compound & space group & method & 900 K conductivity-to-relaxation-time ratio (undoped) [×10¹⁸ per Ω m s] \\
\hline
Rb3BAs2 & C2/c & r2SCAN + spin-orbit coupling & 9.8e-05 \\